Formula & Symmetry & Theory & ΔE_f [eV per atom] \\
\hline
GeNbCSn & R3m & DFT (LDA) & 0.41 \\